N2H4* → NH2NH* + H* on Rh(100) by optB88-vdW//rev-vdW-DF2 (remark: the same calculation in rev-vdW-DF2 missed its lab check) -> activation barrier from the adsorbed reactant 0.82 eV, energy of the transition state relative to the gas-phase reactant -0.83 eV
SiH2I2* dissociation to SiH2I* + I* on the (111) face of Si-terminated CoSi2 carrying 3.4 acetylacetonate per nm², 1.49 nm² cell, acac: acetylacetonate by r2SCAN+rVV10//rev-vdW-DF2 (remark: the same calculation in rev-vdW-DF2 missed its lab check on clean surfaces' barriers; the surface itself rearranges; the layer rearranges into a lower form than its reference; the layer has a lower arrangement that the search missed; counts from the reactant's rearranged layer; the top may be too high, as its layer is in a higher form than the reactant's; the barrier may be too low, as DFT didn't follow the whole path; a lower path may have been missed) -> activation barrier from the adsorbed reactant 1.27 eV